Simulation summary

| formula | symmetry | case | method | remark | result |
|---|---|---|---|---|---|
| wurtzite AlN | P63mc | Sb on N's site, charge +1, spin 1/2, about C3v symmetry, nucleus: Sb with 4 Al at 2.39 to 2.55 Å, part of the defect and with the most spin | r2SCAN on HSE06 geometries | - | e²qQ/h for ¹²¹Sb -821 MHz; net unpaired spin inside the atomic Voronoi polyhedron 0.432 electrons |
| rutile germanium dioxide | - | antimony–vacancy complex (Sb_Ge–V_Ge), charge -2, spin 1/2, about C1 symmetry, nucleus: Sb with 6 O at 1.86 to 2.04 Å, part of the defect, 4.44 Å from the atom with the most spin | r2SCAN on HSE06 geometries | the sign means little, as η is near 1 | e²qQ/h for ¹²¹Sb -147 MHz |